* CuHg2AlS4 in I-42m: r2SCAN shear modulus 21 GPa, Young's modulus of elasticity 59 GPa
* MgSbO3 in R3: HSE06 calculated Eg (direct) 3.11 eV
* Ba3Sc2O6 in I4/mmm: r2SCAN hydrogenic donor ionization energy ED 136.9 meV, donor Bohr radius 3.1 Å, static dielectric constant for point-charge screening 18.4
* orthorhombic Ga6 Ni5 in #71: r2SCAN bulk modulus 158 GPa
* Zn2SiO4 in I-42d: r2SCAN formation energy from the elements -2.25 eV/atom; vs experimental value: Zn2SiO4 (willemite, R-3): formation enthalpy = -379.8 kcal/mol (298 K)
* tetragonal Ag16 Al7 Ga8 In1 Se32 in #82: HSEsol calculated E_gap with SO coupling 1.63 eV, theoretical density 5.47 g/cm3, energy relative to competing phases 1 meV per atom
* tetragonal Se3 Te1 Zn4 in #121: r2SCAN+rVV10 hydrogenic donor ionization energy ED 18.9 meV, donor Bohr radius 39.2 Å, static dielectric constant for point-charge screening 9.7
* LiSrIn4 in Cmcm: r2SCAN+rVV10 atomic volume 25.0 Å^3/atom